Q: What does r2SCAN on r2SCAN+rVV10 geometries give for a free-standing ZrO2 slab (parent phase: monoclinic P21/c, orientation: (-111), cation layers: 6) (bare, 1 Ce_Zr per 44 Å² cell, dopants in the middle layers) (remark: not checked against measurements)?
A: The solution energy per Ce, taking up fluorite CeO2 and giving off monoclinic ZrO2 is 0.843 eV per Ce and the absolute value of the change in the vacuum potential jump on dopant incorporation is 0.06 eV.